Simulation summary

Calculations on Rb₂AgBiF₆ [Fm3̄m] with r2SCAN meta-GGA yield a VB1–VB2 splitting at the VBM of 0.57 eV.
With a calculation of effective masses (r²SCAN on HSE06's structure, without spin-orbit coupling), we obtain for Li13P4N10Br3 [Fm-3m] a VB1–VB2 splitting at the VBM of 0.41 eV.
With r2SCAN meta-GGA, we obtain for AgBiSCl2 [Cmcm] a VB1–VB2 splitting at the VBM of 0.50 eV.
With a calculation of effective masses (r²SCAN on HSE06's structure, without spin-orbit coupling), we obtain for ZnAl₂GeN₄ [Pmn2₁] a VB1–VB2 splitting at the VBM of 0.06 eV.
With a calculation of effective masses (r²SCAN on HSE06's structure, without spin-orbit coupling), we obtain for Li₁₀SiP₂S₁₂ [P1] a VB1–VB2 splitting at the VBM of 0.07 eV.